Computed values

crystal & symmetry & functional & heat of formation [eV atom⁻¹] \\
\hline
tetragonal Ge3 Mg2 Ni4 Zn1 & P-4m2 & r2SCAN meta-GGA & -0.23 \\